* aqueous equilibrium [NbO(OH)4(H2O)]⁻ + C6H8O7 ⇌ [Nb(C6H5O7)(OH)3]⁻ + 3 H2O, ligand, in any protonation state: citrate: LC-ωPBE-D3(BJ)/SMD//B3LYP-D4 with no outer waters (remark: not checked against measurements, and ωB97M-V/SMD's mean absolute error on binding constants is 8.1 log units) log10 of the equilibrium constant at 25 °C 19.1
* formation of [HfF2(H2O)6]²⁺ from [HfF(OH)(H2O)5]²⁺ and HF in water: LC-ωPBE-D3(BJ)/SMD//B3LYP-D4 with no outer waters (remark: not checked against measurements, and ωB97M-V/SMD's mean absolute error on binding constants is 8.1 log units) log10 of the equilibrium constant at 25 °C 8.0
* the aqueous equilibrium [SiO(OH)3]⁻ + C6H5NO2 ⇌ [Si(C6H4NO2)(OH)4]⁻, ligand, in any protonation state: picolinate: r²SCAN-D4/SMD//B3LYP-D4 with no outer waters (remark: not checked against measurements, and ωB97M-V/SMD's mean absolute error on binding constants is 8.1 log units) log10 of the equilibrium constant at 25 °C -2.4
* the aqueous equilibrium [MoOF(OH)2(H2O)2] + HF ⇌ [MoOF2(OH)(H2O)2] + H2O: r²SCAN-D4/SMD//B3LYP-D4 with no outer waters (remark: not checked against measurements, and ωB97M-V/SMD's mean absolute error on binding constants is 8.1 log units; a structure keeps a stray imaginary mode) log10 of the equilibrium constant at 25 °C 5.6
* ligand-exchange equilibrium [Ge(OH)4] + C4H6O6 ⇌ [Ge(C4H4O6)(OH)2(H2O)] + H2O in water, ligand, in any protonation state: L-tartrate: ωB97M-V/SMD//B3LYP-D4 with 12 explicit outer waters (remark: not checked against measurements, and ωB97M-V/SMD's mean absolute error on binding constants is 1.8 log units) log10 of the equilibrium constant at 25 °C 4.2, standard Gibbs energy of reaction at 25 °C -24.0 kJ/mol
* ligand-exchange equilibrium [CrO2(OH)2] + H2O2 ⇌ [CrO2(O2)(H2O)] + H2O in water, ligand, in any protonation state: peroxide: ωB97M-V/SMD//B3LYP-D4 with 12 explicit outer waters (remark: not checked against measurements, and ωB97M-V/SMD's mean absolute error on binding constants is 1.8 log units; a species often fell apart among outer waters) log10 of the equilibrium constant at 25 °C 6.4, standard Gibbs energy of reaction at 25 °C -36.4 kJ/mol
* ligand-exchange equilibrium [ReO3(OH)(H2O)] + H2O2 ⇌ [ReO2(O2)(OH)(H2O)] + H2O in water, ligand, in any protonation state: peroxide: PBE0-D3(BJ)/SMD//B3LYP-D4 with no outer waters (remark: not checked against measurements, and ωB97M-V/SMD's mean absolute error on binding constants is 8.1 log units) log10 of the equilibrium constant at 25 °C -4.0
* ligand-exchange equilibrium [Ge(OH)4] + C2H5NO2 ⇌ [Ge(C2H4NO2)(OH)3] + H2O in water, ligand, in any protonation state: acetohydroxamate: ωB97M-V/SMD//B3LYP-D4 with 12 explicit outer waters (remark: not checked against measurements, and ωB97M-V/SMD's mean absolute error on binding constants is 1.8 log units) log10 of the equilibrium constant at 25 °C 1.5, standard Gibbs energy of reaction at 25 °C -8.7 kJ/mol